Calculated properties

Ta5N6 in P6_3/mcm, neutral vacant tantalum site, energetically preferred site on the Ta sublattice, atom removed to a reservoir of elemental tantalum; r2SCAN+rVV10 on rescaled r2SCAN geometries (remark: not checked against measurements; the real crystal is probably full of vacancies, unlike this ideal one); formation energy 0.01 eV
Ta4N3 in I4/mmm, neutral vacant nitrogen site, energetically preferred site on the N sublattice, atom removed to a reservoir of elemental nitrogen; RPBE on rescaled r2SCAN geometries (remark: not checked against measurements); formation energy 1.22 eV